Compound; measured; Theory; Remark; Result
MnPt(110) [P4/mmm]/Cr5B3(001) [I4/mcm] interface; -; r2SCAN+rVV10; -; "work of separation W_sep 5.60 J/m²; closest atomic contact across the interface 2.47 Å; work function difference (film minus the substrate) 0.236 eV"
BaNiO3(10-10) [P6_3/mmc]/WSe2(0001) [P6_3/mmc] interface; -; r2SCAN+rVV10; -; "work of separation W_sep 0.350 J/m²; closest atomic contact across the interface 3.37 Å; interface dipole barrier -0.362 eV"
Al(111) [Fm-3m]/Na2PtO2(011) [Immm] interface; -; r2SCAN+rVV10; this method failed a lab check: work of separation; work of separation W_sep 0.704 J/m²
double-layer TcCl3; -; r2SCAN+rVV10; -; "ideal work of separation 0.234 J/m²; tangential interface stiffness (Kt) 11.7 GPa/nm; van der Waals gap (nucleus to nucleus) 2.74 Å"
Fm-3m Al(111) on I4/mcm Nb5Si3(101); -; r2SCAN+rVV10; -; "work of separation W_sep 3.15 J/m²; closest atomic contact across the interface 2.59 Å; work function difference (film minus the substrate) 0.166 eV"
smithsonite (ZnCO3); formation enthalpy -194.2 kcal/mol, or -1.684 eV/atom (298 K); r2SCAN+rVV10; -; formation energy per atom -1.62 eV atom⁻¹
I4/mcm Mo5Si3(100) on Fm-3m TaN(100); -; r2SCAN+rVV10; -; "work of separation W_sep 3.32 J/m²; closest atomic contact across the interface 2.21 Å; work function difference (film minus the substrate) 1.24 eV"
F-43m BP(110) on I-42d AgGaTe2(101); -; r2SCAN+rVV10; -; "work of separation W_sep 0.713 J/m²; closest atomic contact across the interface 2.10 Å; interface dipole barrier 0.240 eV"
GaP(110) [F-43m]/YNbO4(010) [C2/c]; -; r2SCAN+rVV10 with HSE06 band edges; -; "valence band offset ΔEv (positive if lower in the substrate) 3.58 eV; conduction band offset ΔEc (positive if lower in the substrate) 0.607 eV"
TiSi(210) [Pnma] contact to SrP(10-10) [P-62m]; -; r2SCAN+rVV10 with HSE06 band edges; this method failed a lab check: a barrier's change between two metals on one substrate; "ΦBn 0.214 eV; ΦBp 0.922 eV"
Sn on Si(111); -; r2SCAN meta-GGA; -; specific interfacial energy 0.486 J/m²
YNiSb(110) [F-43m]/InSb(110) [F-43m] interface; -; r2SCAN+rVV10; -; "work of separation W_sep 1.71 J/m²; closest atomic contact across the interface 2.64 Å; interface dipole barrier -0.455 eV"